Calculated properties

Q: What does ωB97M-V//ωB97X-D3(BJ) give for the gas-phase dissociation SiH3(SMe)⁻ (in loosely held pieces) → SiH2(SMe)⁻ + H (remark: not checked against measurements; the ion is at best metastable)?
A: The dissociation energy (T = 0 K) is 1.98 eV.

Q: What does transition-state theory on rev-vdW-DF2//r2SCAN+rVV10 give for the reaction [C5H7O2]* + HfCp2Me2 → Me* + [C5H7O2]Hf(C5H5)2Me* (HfCp2Me2 = bis(cyclopentadienyl)dimethylhafnium) at a full inhibitor layer of acetylacetone (enol) (bound by Hacac + OH* → C5H7O2* + H2O; 3.3 per nm²) on a-HfO2 (6.7 OH/nm²) (A = 1.19 nm², P = 10 Pa) (remark: not checked against measurements; a higher saddle may lie on the way; a product has no bond to the surface, and might desorb; an unconfirmed saddle; one patch of a glass that a learned potential made; with estimated vibrations)?
A: The log10 of the reverse rate constant in s⁻¹ at 250 °C is 0.0.

Q: What does r2SCAN+rVV10 on rescaled rev-vdW-DF2 geometries give for Al_Si in CoSi2(111) (Si termination, depth 1.5 Å) (remark: the same calculation in rev-vdW-DF2 missed its lab check on pure metals; the thin clean slab is slightly more stable with its upper planes slid)?
A: The substitutional formation energy E_form (Al supplied by solid aluminum, Si removed to solid silicon) is 0.27 eV and the ΔE_seg (this site minus the equivalent site at 6.1 Å depth) is 0.02 eV.

Q: What does r²SCAN give for P substituting for Ru at the coincidence interface of RuAl(110) with Ta-terminated WC-type TaN(0001) (solute replacing the most open Ru atom, one per 1.51 nm², 6:10 surface-cell coincidence, 24.7° rotation, strain on TaN 1.6% and -0.5%) (remark: not checked against measurements; an idealized interface, with no sites tried inside the TaN; a lower, rearranged form isn't counted)?
A: The solute binding energy relative to a substitutional site in bulk RuAl, negative if bound is -0.89 eV.